DFT results

Formula	Space group	Case	Method	Result
monoclinic HfO2	P21/c	pair made of Ta on the Hf site and C on the O site, charge -2, spin 1/2, on the O site with 4 Hf at a mean 2.20 Å, about C1 symmetry, nucleus: Hf with 6 O at 2.06 to 2.27 Å and 1 C at 2.19 Å, 3.42 Å from the atom with the most spin	PBEsol on HSE06 geometries	Voronoi atomic spin population ρ 0.031 electrons
low-cristobalite SiO2(101) (single-silanol coverage: 4.9 nm⁻²)	-	band of the C-C stretch of CH bonded to two C and Hf (the higher in wavenumber of 2 such; 2 modes per cell) at the reacting site before the step O-Hf(C5H5)(OH)2* + H2O → O-Hf(OH)3* + CpH (earlier: HfCp(NMe2)3 binds at O-H and loses NMe2 as HNMe2, then H2O replaces the grafted group's NMe2 with OH, releasing HNMe2 (twice)), in-plane cell area of 1.6 nm²	rev-vdW-DF2	avg. bond length (stretching bonds) 1.422 Å